Computed values

| Crystal | Symmetry | Case | Method | Remark | Result |
|---|---|---|---|---|---|
| ordered Sc0.625Ga0.375N | Immm, no. 71 | - | PET-OMAD-S (machine-learned potential) | without LO-TO splitting | highest zone-center phonon 651 cm-1 |
| PtNiSi | P3m1 | +3.6% uniaxial strain along [1-100] | MACE-MPA-0 (machine-learned potential) | - | volume 13.8 Å³/atom |
| Ga2AlN2As | P3m1, no. 156 | - | DFT-HSE06 | without LO-TO splitting | highest zone-center phonon 647 cm-1 |
| ordered Sn0.5Si2.5As4 | Pm, no. 6 | - | DFT-r2SCAN | - | formation energy 0.10 eV/atom |
| FeInF6 | R-3, no. 148 | - | DFT-PBEsol | not the ground state | shear modulus (Hill average) 25.61 GPa; Young's modulus (Hill average) 51.86 GPa; elastic constant C11 45.50 GPa; elastic constant C12 -17.73 GPa; elastic constant C13 17.18 GPa; elastic constant C33 71.72 GPa |
| GaMoO4F | P4/nmm, no. 129 | at 12 GPa | DFT (LDA) | - | calculated band gap 3.16 eV |
| BaPb3Te4 | Cmmm, no. 65 | - | DFT-HSE06 | - | calculated band gap 1.54 eV |
| ordered Hg0.2Zn0.8Se0.8Te0.2 | Imm2, no. 44 | - | Stillinger-Weber (force field) | - | bulk modulus 67 GPa |